DFT results

transition-state theory on HSE06-D3(BJ)//r2SCAN+rVV10 gives the reaction O-H* + butanal → O-(butanal·H)* on OH-terminated amorphous SiO2 (4.1 OH nm⁻²) (supercell area 1.45 nm², p_gas = 10 Pa) (remark: r2SCAN+rVV10 missed its lab check on sticking probabilities; one patch of a glass that a learned potential made; the product can fall back, so it assumes a further step that takes 1 s; the slab has a lower form) a log10 of net reaction events per site per second at 150 °C, disregarding competing reactions of -6.7, a log10 of net reaction events per site per second at 250 °C, disregarding competing reactions of -8.0, a log10 of net reaction events per site per second at 350 °C, disregarding competing reactions of -9.1 and a log10 of net reaction events per site per second at 450 °C, disregarding competing reactions of -9.8.